According to r²SCAN, hexagonal Sc3Pd3Zn2 (#193) has a plasma frequency ωp of 3.27 eV, an rms electron group velocity at EF of 2.90 ×10⁵ m/s, a ρ0 × λ of 14.8 ×10⁻¹⁶ Ω m², a plasma frequency along the direction where it is lowest of 3.06 eV, a Drude plasma energy (maximum over directions) of 3.65 eV and a ρλ product along the best axis of 11.5 ×10⁻¹⁶ Ω m².

At the r²SCAN level, hexagonal ScZr2Zn6 (#191) shows a plasma frequency ωp of 3.98 eV, an rms electron group velocity at EF of 4.41 ×10⁵ m/s, a ρ0 × λ of 14.2 ×10⁻¹⁶ Ω m², a plasma frequency along the direction where it is lowest of 3.56 eV, a Drude plasma energy (maximum over directions) of 4.71 eV and a ρλ product along the best axis of 9.95 ×10⁻¹⁶ Ω m².

According to r²SCAN, orthorhombic Co5Pt (#65) has a plasma frequency ωp of 6.48 eV, an rms electron group velocity at EF of 5.30 ×10⁵ m/s, a ρ0 × λ of 7.74 ×10⁻¹⁶ Ω m², a plasma frequency along the direction where it is lowest of 6.31 eV, a Drude plasma energy (maximum over directions) of 6.66 eV and a ρλ product along the best axis of 7.26 ×10⁻¹⁶ Ω m².

At the r²SCAN level, LaYRu2Zn (Imm2) shows a plasma frequency ωp of 3.58 eV, an rms electron group velocity at EF of 4.42 ×10⁵ m/s, a ρ0 × λ of 18.0 ×10⁻¹⁶ Ω m², a plasma frequency along the direction where it is lowest of 3.21 eV, a Drude plasma energy (maximum over directions) of 4.00 eV and a ρλ product along the best axis of 15.3 ×10⁻¹⁶ Ω m².

At the r2SCAN+rVV10 level, monoclinic Ba2YIn2Bi4 (#12) shows a plasma frequency ωp of 2.77 eV, an rms electron group velocity at EF of 5.78 ×10⁵ m/s, a ρ0 × λ of 40.0 ×10⁻¹⁶ Ω m², a plasma frequency along the direction where it is lowest of 1.76 eV, a Drude plasma energy (maximum over directions) of 3.32 eV and a ρλ product along the best axis of 28.3 ×10⁻¹⁶ Ω m².

According to r²SCAN, tetragonal Ca2Pt3Al4Si (#115) has a plasma frequency ωp of 5.26 eV, an rms electron group velocity at EF of 6.90 ×10⁵ m/s, a ρ0 × λ of 12.8 ×10⁻¹⁶ Ω m², a plasma frequency along the direction where it is lowest of 3.09 eV, a Drude plasma energy (maximum over directions) of 6.06 eV and a ρλ product along the best axis of 9.66 ×10⁻¹⁶ Ω m².

At the r²SCAN level, orthorhombic Ti3NiRh2GaAl2 (#38) shows a plasma frequency ωp of 1.42 eV, an rms electron group velocity at EF of 2.41 ×10⁵ m/s, a ρ0 × λ of 61.4 ×10⁻¹⁶ Ω m², a plasma frequency along the direction where it is lowest of 0.68 eV, a Drude plasma energy (maximum over directions) of 2.27 eV and a ρλ product along the best axis of 25.0 ×10⁻¹⁶ Ω m².

According to r²SCAN, orthorhombic Sr3In9Sn2 (#71) has a plasma frequency ωp of 3.92 eV, an rms electron group velocity at EF of 6.50 ×10⁵ m/s, a ρ0 × λ of 22.7 ×10⁻¹⁶ Ω m², a plasma frequency along the direction where it is lowest of 3.76 eV, a Drude plasma energy (maximum over directions) of 4.10 eV and a ρλ product along the best axis of 21.0 ×10⁻¹⁶ Ω m².